Simulation summary

PBEsol on r2SCAN geometries predicts that an additional Cu atom in porous low-k organosilicate (SiCOH) containing two CH3 groups for every three Si (q = 0 e, averaged over the simulation cells) (remark: not checked against measurements; the glass is a bond-switching model) has a ΔE‡ for 10 Å migration from the lowest-energy site of 0.23 eV.
r2SCAN+rVV10 gives an isolated slab with 6 metal-atom layers built from bulk ferroelectric Pca21 Hf₀.₅Zr₀.₅O₂ in the (010) orientation (polar c axis, layer-by-layer Hf/Zr ordering, 4 adsorbed H₂O per face per 27 Å² surface unit cell) (remark: not checked against measurements) an ECoN in cation layer 1 from the surface (mean of both sides) of 6.8, an ECoN in cation layer 2 from the surface (mean of both sides) of 6.8 and an ECoN in cation layer 3 from the surface (mean of both sides) of 6.8.
PBEsol on HSE06 geometries predicts that a V_{Si} center in sinoite (disilicon dinitride oxide) (defect charge +1, electron spin 1/2, point symmetry ~C1) (remark: the state is in doubt) has a total nitrogen spin population of 0.33 electrons, a total oxygen spin population of 0.67 electrons and a total silicon spin population of -0.01 electrons.
RPBE gives Ru (elemental ruthenium) in P6₃/mmc ((101̄0)[1̄21̄0] shear loading, all other σ_ij = 0) a true shear stress at a shear strain of 1.4% of 2.55 GPa, a true shear stress at a shear strain of 3.5% of 6.34 GPa, a true shear stress at a shear strain of 7% of 12.2 GPa and a true shear stress at a shear strain of 10.5% of 17.0 GPa.
harmonic transition-state theory on rev-vdW-DF2 gives the reaction acac* → CH3CCHC(CH3)O* + O* on Al-terminated θ-CuAl2(001) (acac: acetylacetonate) (remark: this method missed its lab check on barriers) a log10 of the reverse rate constant in s⁻¹ at 300 °C, per site at unit coverages of 0.6.
ωB97M-V//ωB97X-D3(BJ) predicts that the gas-phase dissociative ionization e⁻ + ZrEt4 → ZrEt3 + C2H5⁺ + 2 e⁻ (remark: not checked against measurements) has a reaction threshold energy from thermochemistry at 0 K of 10.99 eV.
scalar-relativistic r2SCAN predicts that an isolated pair of neutral Lu and Pt atoms (lowest electronic state found) has an E(HOMO) at a distance of 0.45 Å of -3.55 eV, an E(HOMO) at a distance of 0.5 Å of -3.55 eV, an E(HOMO) at a distance of 0.6 Å of -3.09 eV, an E(HOMO) at a distance of 0.7 Å of -3.32 eV, an E(HOMO) at a distance of 0.8 Å of -3.45 eV and an E(HOMO) at a distance of 0.9 Å of -3.48 eV.
LAK on r2SCAN geometries gives an O atom (bonded to 1 In and 2 Ga; 3.18 Å from the defect) at interstitial H (charge +1; as a hydroxyl; nearest metals Ga at 2.4 Å, In at 2.7 Å, Ga at 2.8 Å, In at 2.9 Å and In at 3.1 Å) in a-InGaO (In:Ga = 1:1) (remark: such values missed their lab check; a learned potential made the glass; includes a lasting rearrangement of the glass) a C_Q(¹⁷O) of 3.65 MHz.